We ran r²SCAN on ferroelectric lithium metatantalate (02-21) and found that its surface energy is 1.39 J/m2.
We ran r²SCAN on orthorhombic ZrMnAl (013) in No. 74 and found that its surface energy is 1.88 J/m2.
We ran r2SCAN+rVV10 on the (130) surface of RbDy2CuS4 in Cmcm and found that its surface energy is 0.62 J/m2.
When cubic Ta2ReCo (111) in No. 225 is calculated with r²SCAN, the surface energy is 3.11 J/m2.
When the (110) surface of Zr2Fe3Ni in P-43m is calculated with r²SCAN, the surface energy is 2.33 J/m2.
We ran r2SCAN+rVV10 on rhombohedral ordered Sr0.5Ca0.5Te0.5Se0.5 (11-20) in No. 160 and found that its surface energy is 0.83 J/m2.
When trigonal Al13AsP10Se3 (10-10) in No. 143 is calculated with r2SCAN+rVV10 (remark: may be polar), the surface energy is 1.11 J/m2.
When orthorhombic yttrium monoaluminate (120) is calculated with r²SCAN, the surface energy is 1.82 J/m2.
We ran GGA-PBEsol on cubic ordered Hf0.5Zr0.5Ni3 (100) in No. 225 (no spin) and found that its surface energy is 2.40 J/m2.
When the (110) surface of Ti6Ga2O in Fm-3m is calculated with r²SCAN, the surface energy is 2.19 J/m2.
We ran r²SCAN on tetragonal YZn12 (111) in No. 139 and found that its surface energy is 1.18 J/m2.
We ran r2SCAN+rVV10 on trigonal Ti2Ga3N (0001) in No. 164 and found that its surface energy is 1.12 J/m2.